DFT results

* MgLa2SiO6 (R-3): MACE-MPA-0 (machine-learned potential) K_0 170 GPa
* Pb4BeS4Te (I4/m): MACE-MPA-0 (machine-learned potential) K_0 32 GPa
* KScTe4 (P4/nbm): r²SCAN K_0 31 GPa
* HfZrGe2O8 (C2/m): PBEsol K_0 223 GPa
* HfMgTi2As2 (I4mm): SevenNet-0 (machine-learned potential) K_0 124 GPa
* MnRu5Ga4 (P4/mmm): r²SCAN K_0 221 GPa
* Nb4Mn4Ni4Tl3Ga (P-43m), on the lattice of Nb4Mn4Ni4Al3Ga: MACE-MPA-0 (machine-learned potential) K_0 229 GPa
* Mo2RhAl (P4/mmm), on the lattice of Mo2RhCo: r²SCAN K_0 323 GPa
* BaLiPt (P4/nmm): PBEsol K_0 40 GPa
* Sc3Ag2Cu (P-3m1): r²SCAN K_0 91 GPa
* LiZn2ScO4 (I-42m), on the lattice of LiZn2GaO4: MACE-MPA-0 (machine-learned potential) K_0 129 GPa
* Ti6Nb3FeRu2 (Cmmm): PET-OMat-S (machine-learned potential) K_0 158 GPa
* Ti4GaC2O (P-6m2): HSE06 K_0 191 GPa
* Mg3NbIr4 (I4/mmm): PET-OMat-S (machine-learned potential) K_0 166 GPa
* InAl2GaAs2Bi2 (Cm): PET-MAD-S 1.6 (machine-learned potential) K_0 51 GPa
* Cd2SeTe (P-4m2): r²SCAN K_0 46 GPa
* K3LuH2F4 (C2/m): PBEsol K_0 26 GPa
* Ti3HfC3 (Cmcm): r²SCAN K_0 210 GPa
* TiGa7 (Fm-3m): HSE06 K_0 78 GPa
* TiPtNi2Ge2 (P4mm): HSE06 K_0 179 GPa
* BaPbHgO2Cl2 (Cm): HSE06 K_0 31 GPa
* Ir3Si4 (C2/m): SevenNet-l3i5 (machine-learned potential) K_0 183 GPa
* ZrTiNi2Si2 (P-4m2), on the lattice of ZrTiPt2Si2: SevenNet-l3i5 (machine-learned potential) K_0 68 GPa
* Cu4Al3 (R3): EAM (force field) K_0 150 GPa
* Ag2SiSe3 (P2_1/c): MACE-MPA-0 (machine-learned potential) K_0 30 GPa
* Pb5SnSe3S3 (P4/mmm): PET-MAD-S 1.6 (machine-learned potential) K_0 52 GPa
* SrCu2PbSb2 (P-3m1): r²SCAN K_0 56 GPa
* Cs2YScTe4 (P-3m1): SevenNet-l3i5 (machine-learned potential) K_0 27 GPa
* NbMoAl6 (P4/mmm): HSE06 K_0 144 GPa
* TiNi2Ga (P4/mmm): HSE06 K_0 163 GPa
* Pb6Zn4Se4TeS5 (Pm): PET-MAD-S 1.6 (machine-learned potential) K_0 44 GPa
* MgCd2HgTe4 (P3m1): PBEsol K_0 40 GPa